| Crystal | Symmetry | System | Functional | Remark | Defect formation energy [eV] |
|---|---|---|---|---|---|
| C15 MgZn2 | Fd-3m | neutral H interstitial, 24-atom cell, Mg-rich | DFT-r2SCAN | - | 0.8 |
| W2SSe3 | P3m1 | S_i^0, 24-atom cell, from the pure elements | PBE+D3(BJ) | - | 2.7 |
| Al2AsSb | P-4m2 | H_i^0, 32-atom cell, from the pure elements | SevenNet-0 (machine-learned potential) | - | 0.6 |
| WSeTe | P63mc | Cu_i^0, 24-atom cell, from the pure elements | rVV10 | - | 1.8 |
| MgZnO2 | P3m1 | neutral Mg vacancy (site 3 of 3), 36-atom cell, from the pure elements | DFT-r2SCAN | doubtful: it includes the strain energy of another functional's geometry | 9.1 |
| Al4P3Sb | Cm | V_Al^0 (site 4 of 4), 32-atom cell, from the pure elements | DFT (LDA) | doubtful: it includes the strain energy of another functional's geometry | 4.7 |
| Ge2Si5 | P1 | neutral Ge-on-Si antisite (site 9 of 10), 28-atom cell, Si-rich | DFT-PBE | doubtful: it includes the strain energy of another functional's geometry | 0.0 |
| TiP-type ZrAs | P63/mmc | neutral Zr vacancy, 32-atom cell, As-rich | DFT (LDA) | doubtful: it includes the strain energy of another functional's geometry | 1.0 |
| GaInPAs | R3m | In_i^0, 28-atom cell, from the pure elements | DFT-PBE | doubtful: it includes the strain energy of another functional's geometry | 3.1 |
| Ga4Se3S | P3m1 | V_Se^0 (site 1 of 3), 32-atom cell, from the pure elements | PBE+D3(BJ) | - | 2.8 |
| MgO | Fm-3m | V_Mg^0, 54-atom cell, Mg-rich | SevenNet-0 (machine-learned potential) | - | 7.0 |
| Sn2S2SeTe | P1 | V_Se^0 (site 1 of 2), 24-atom cell, from the pure elements | rVV10 | - | 0.9 |
| Ge3SiO8 | Immm | neutral O vacancy (site 3 of 3), 36-atom cell, from the pure elements | MACE-MPA-0 (machine-learned potential) | - | 4.6 |
| TiZrH2 | Pmmm | H_i^0, 32-atom cell, from the pure elements | SevenNet-l3i5 (machine-learned potential) | - | -0.7 |
| SnSi2Ge3 | I-4m2 | Si_i^0, 54-atom cell, from the pure elements | vdW-DF-C09 | doubtful: it includes the strain energy of another functional's geometry | 3.1 |
| Fe3Mn | Pm-3m | C_i^0, 32-atom cell, Fe-rich | PET-OMat-S (machine-learned potential) | - | 0.3 |
| SnSiO4 | C2221 | O_i^0, 24-atom cell, from the pure elements | DFT-r2SCAN | - | 1.6 |
| CdCl2 | - | neutral Cd vacancy in a sheet, 36-atom cell, Cd-rich | DFT-PBEsol | - | 5.9 |
| CsBr | I4/mmm | Br_i^0, under -1.5% of biaxial strain in the (001) plane, 32-atom cell, Br-rich | DFT-PBE | - | 1.2 |
| PtSrGe3 | I4mm | V_Pt^0, 25-atom cell, from the pure elements | MACE-MPA-0 (machine-learned potential) | - | 2.3 |
| GeSi2N4 | Pm | V_N^0 (site 5 of 8), 28-atom cell, from the pure elements | RPBE | doubtful: it includes the strain energy of another functional's geometry | 4.0 |
| SnGe4Si7 | P1 | neutral Si interstitial, 24-atom cell, from the pure elements | DFT-PBEsol | doubtful: it includes the strain energy of another functional's geometry | 3.1 |
| Zn3S2Se | R3m | V_S^0 (site 1 of 2), 24-atom cell, from the pure elements | DFT-PBE | doubtful: it includes the strain energy of another functional's geometry | 3.3 |
| Heusler InMnNi2 | - | V_In^0, 32-atom cell, from the pure elements | SevenNet-0 (machine-learned potential) | - | 1.4 |